r²SCAN+rVV10 run on GaN(10-10) surface without adsorbates, reaction GeH4(g) → GeH3* + H* (dissociative adsorption; GeH3 goes to the N atom and H to the Ga atom) at two bonded surface atoms (bare Ga and bare N), 1.32 nm² cell finished: Bader charge of the reacting Ga atom at the transition state = 1.60 e, Bader charge of the reacting N atom at the transition state = -1.65 e, Bader charge of the reacting Ge atom at the transition state = 1.47 e, Bader charge of the reacting H atom at the transition state = -0.45 e